Compound & Symmetry & Case & Theory & Result & measured \\
\hline
tetragonal Zn$_2$GaPN$_4$ & I$\bar{4}$ & +2% biaxial strain parallel to (001) & r2SCAN & lowest zone-center optical phonon frequency (negative if imaginary) 172.4 cm-1 & - \\
wurtzite zinc(II) sulfide & P6$_3$mc & [0001]–[11$\bar{2}$0] shear strain: +4.5% & PBEsol & lowest zone-center optical phonon frequency (negative if imaginary) 69.25 cm-1; κ$_l$,avg (300 K) 38.30 W/m·K; basal-plane (⊥ c) lattice thermal conductivity at T = 300 K 38.03 W/m·K; lattice thermal conductivity parallel to c (300 K) 38.84 W/m·K; mean κ$_{lat}$ of the monoisotopic crystal at T = 300 K 43.10 W/m·K & unstrained ZnS (phase not stated): thermal conductivity = 27 W/(m K) (grade ZnS(m)); unstrained ZnS (wurtzite, P63mc): thermal conductivity = 27 W/(m K) (in the basal plane); unstrained ZnS (zincblende, F-43m): thermal conductivity = 0.264 W/(cm K) (273 K) \\